Simulation summary

| crystal | case | functional | remark | gallium 2p core-level binding energy minus its mean value in the film without defects [eV] |
|---|---|---|---|---|
| amorphous In-Ga-Zn oxide (In:Ga:Zn = 1:4:1) | Ga atom (with a share of the trapped electrons; neighbours O at 1.93, 1.94 and 1.94 Å; nearest metal Ga at 2.42 Å; 5.1 Å from the defect) at an O vacancy holding one H (charge -1; as H on metal; the missing O was bonded to 2 Ga; nearest metals Ga at 1.9 Å, Ga at 2.3 Å, Zn at 2.6 Å, Ga at 2.9 Å and Zn at 3.0 Å) | LAK ΔSCF on r2SCAN geometries | not checked against measurements; a learned potential made the glass; metals trap two of the electrons, and in HSE06 such forms are almost never as stable as charge +1; without the cell's charged background, about 0.2 eV higher per unit of positive charge | -0.22 |
| a-InGaO (In:Ga = 1:5) | Ga atom (with a share of the trapped electrons; neighbours O at 1.94, 1.95, 1.99 and 2.14 Å; nearest metal Ga at 2.44 Å; 1.71 Å from the defect) at an O vacancy with one H 3.0 Å away (charge -1; as H on metal; the missing O was bonded to 3 Ga; the metals nearest to the vacant site are Ga at 1.4 Å, Ga at 1.7 Å, Ga at 2.2 Å, Ga at 3.5 Å and Ga at 3.5 Å) | LAK ΔSCF on r2SCAN geometries | not checked against measurements; a learned potential made the glass; metals trap two of the electrons, and in HSE06 such forms are almost never as stable as charge +1; includes a lasting rearrangement of the glass; without the cell's charged background, about 0.2 eV higher per unit of positive charge | -0.53 |
| Ga₂O₃ in the amorphous state | Ga atom (neighbours O at 1.83, 1.86 and 1.87 Å; H at 1.63 Å; nearest metal Ga at 3.09 Å; 1.63 Å from the defect) at interstitial H (charge -1; as H on metal; nearest metals Ga at 1.6 Å, Ga at 1.8 Å, Ga at 3.3 Å, Ga at 3.3 Å and Ga at 3.4 Å) | LAK ΔSCF on r2SCAN geometries | not checked against measurements; a learned potential made the glass; usually not the lowest form at this charge; without the cell's charged background, about 0.2 eV higher per unit of positive charge | 0.01 |
| amorphous Ga-Zn oxide (Ga:Zn = 2:1) | Ga atom (neighbours O at 1.83, 1.87 and 1.92 Å; H at 1.65 Å; nearest metal Ga at 3.09 Å; 1.62 Å from the defect) at an O vacancy holding one H (charge -1; as H on metal; the missing O was bonded to 2 Ga and 2 Zn; nearest metals Ga at 1.6 Å, Ga at 2.1 Å, Zn at 2.4 Å, Zn at 3.3 Å and Zn at 3.4 Å) | LAK ΔSCF on r2SCAN geometries | not checked against measurements; a learned potential made the glass; metals trap two of the electrons; includes a lasting rearrangement of the glass; without the cell's charged background, about 0.2 eV higher per unit of positive charge | -0.03 |